amorphous phase of La2O3, one He atom, at one cell's lowest site, centred 0.63 Å from the nearest atom of the undisturbed glass, closest contact He to La 2.69 Å, at rest / r2SCAN+rVV10 (remark: a learned potential made the glass; bonds of the glass change; counted from a lower form of the glass) / Bader charge of He -0.04 e / largest displacement of an atom of the glass 2.29 Å / strain energy of the glass 0.02 eV